According to LDA on r²SCAN+rVV10 geometries, a free-standing (111) slab of nonpolar orthorhombic (Pbcn) ZrO₂ with 5 cation layers (orientation given for a 5.0 × 5.6 × 5.2 Å bulk cell, each surface carrying 2 adsorbed H₂O per 48 Å²) (remark: not checked against measurements; the Pbcn crystal isn't quite a minimum; it may have no barrier to the lower form; sensitive to the arrangement of H; only metastable) has an abs. face-to-face vacuum-level offset of 0.00 eV.
At the r²SCAN on r²SCAN+rVV10 geometries level, a vacuum-separated Hf₀.₅Zr₀.₅O₂ (101) slab containing 8 cation planes and constructed from the tetragonal structure (space group P42/nmc) (Miller indices referred to a 3.6 × 3.6 × 5.2 Å cell, alternating Hf and Zr planes, 4 H₂O adsorbed per 45 Å² cell on each surface) (remark: not checked against measurements; sensitive to the arrangement of H) shows an abs. face-to-face vacuum-level offset of 0.02 eV.
According to PBEsol on r²SCAN+rVV10 geometries, a freestanding anatase (I41/amd) TiO₂ (001) slab with 6 cation layers (2×2 in-plane cell, uptake of 3 HCl per face per 57 Å²) (remark: not checked against measurements; sensitive to the arrangement of H) has an abs. face-to-face vacuum-level offset of 0.03 eV.
At the r²SCAN+rVV10 level, a substrate-free film of 6 cation layers cut parallel to (101̄0) from a wurtzite-type AlN crystal (P63mc) (2×1 in-plane cell, uptake of 2 HCl per face per 31 Å²) (remark: not checked against measurements; sensitive to the arrangement of H) shows an abs. face-to-face vacuum-level offset of 0.00 eV and an ionization energy shift with respect to the bare film (referenced to the bulk band edge, average of both faces) of 2.17 eV.
At the r²SCAN+rVV10 level, an unsupported (1̄11) nanosheet comprising 5 cationic layers of m-HfO₂ (P21/c) (each surface carrying 4 added HF per 44 Å²) (remark: not checked against measurements; sensitive to the arrangement of H) shows an abs. face-to-face vacuum-level offset of 0.00 eV and an ionization energy shift with respect to the bare film (referenced to the bulk band edge, average of both faces) of -0.62 eV.
At the r²SCAN on r²SCAN+rVV10 geometries level, a (001)-cut slab of θ-Al₂O₃ (C2/m) with 6 cationic layers and vacuum on both sides (indices based on a 11.8 × 2.9 × 5.6 Å unit cell, 2×1 supercell, coverage of 2 HF per 34 Å² on each side) (remark: not checked against measurements; sensitive to the arrangement of H) shows an abs. face-to-face vacuum-level offset of 0.00 eV.
At the r²SCAN+rVV10 level, an unsupported ultrathin film of rutile-phase GeO₂ (P42/mnm) consisting of 6 cation planes parallel to (101) (2×1 in-plane cell, uptake of 2 H₂O per face per 46 Å²) (remark: not checked against measurements; sensitive to the arrangement of H) shows an abs. face-to-face vacuum-level offset of 0.00 eV and an ionization energy shift with respect to the bare film (referenced to the bulk band edge, average of both faces) of -0.47 eV.
According to PBEsol on r²SCAN+rVV10 geometries, an unsupported ultrathin film of rutile-phase SnO₂ (P42/mnm) consisting of 6 cation planes parallel to (100) (2×1 in-plane cell, uptake of 2 HCl per face per 30 Å²) (remark: not checked against measurements; sensitive to the arrangement of H) has an abs. face-to-face vacuum-level offset of 0.00 eV.
According to r²SCAN on r²SCAN+rVV10 geometries, a free-standing (-201) film of 6 cation layers cut from β (C2/m) Ga2O3 (indexed on a 12.2 × 3.0 × 5.8 Å cell, 2×1 cell, with 4 H2O taken up on each face per 45 Å² cell) (remark: not checked against measurements; some molecules are loosely bound and turn easily; sensitive to the arrangement of H) has an abs. face-to-face vacuum-level offset of 0.01 eV.
According to r²SCAN on r²SCAN+rVV10 geometries, a self-standing CeO₂(100) film of 6 cationic layers derived from the bulk Fm-3m fluorite structure (each surface carrying 4 added H₂O per 29 Å²) (remark: not checked against measurements; some molecules are loosely bound and turn easily; sensitive to the arrangement of H) has an abs. face-to-face vacuum-level offset of 0.00 eV.
According to r²SCAN on r²SCAN+rVV10 geometries, a free-standing (110) film of 10 cation layers cut from rock salt (Fm-3m) MgO (2×2 cell, with 3 H2O taken up on each face per 50 Å² cell) (remark: not checked against measurements; sensitive to the arrangement of H) has an abs. face-to-face vacuum-level offset of 0.14 eV.
According to r²SCAN on r²SCAN+rVV10 geometries, a free-standing (10-10) film of 6 cation layers cut from wurtzite (P63mc) ZnO (2×1 cell, with 2 NH3 taken up on each face per 34 Å² cell) (remark: not checked against measurements; sensitive to the arrangement of H) has an abs. face-to-face vacuum-level offset of 0.01 eV.